hexagonal NpAlGa [P6/mmm, No. 191] (P6/mmm-ordered, unlike-pair fraction 20%) was studied in LDA (remark: doubtful), where its volume per atom equals 17 Å³/atom. tetragonal W5Rh [P4/mmm, No. 123] was studied in r²SCAN, where its volume per atom equals 16 Å³/atom.